Computed values

tetragonal Ta<sub>2</sub>Ga<sub>3</sub>Al<sub>3</sub> [P-4m2] by DFT (r2SCAN) => elastic shear modulus 108 GPa, modulus of elasticity 259 GPa
Gd2CoSi2 [C2/m] by DFT (r2SCAN) => elastic shear modulus 61 GPa, modulus of elasticity 149 GPa
monoclinic Ni<sub>7</sub>Rh<sub>3</sub> [C2/m] by DFT (r2SCAN) => elastic shear modulus 104 GPa, modulus of elasticity 270 GPa
monoclinic Ba<sub>2</sub>ZnIn<sub>3</sub> [Cm] by r²SCAN+rVV10 => elastic shear modulus 24 GPa, modulus of elasticity 58 GPa